Calculated properties

wurtzite GaN in P63mc, In on Ga's site next to Si on Ga's site, charge +1
functional: r²SCAN
remark: such values missed their lab check
defect-induced change in the 1s binding energy of one nitrogen atom 1.1 Å from the center of the defect (initial-state model, relative to the perfect crystal): 0.64 eV
initial-state contribution to the N 1s XPS binding-energy shift from the pristine crystal, averaged over 2 atoms 2.4 Å from the defect centre: 0.80 eV
initial-state contribution to the N 1s XPS binding-energy shift from the pristine crystal, averaged over 2 atoms 2.7 Å from the defect centre: 0.23 eV
defect-induced change in the 1s binding energy of one nitrogen atom 3.2 Å from the center of the defect (initial-state model, relative to the perfect crystal): 0.73 eV
defect-induced change in the 1s binding energy of one nitrogen atom 3.5 Å from the center of the defect (initial-state model, relative to the perfect crystal): 0.23 eV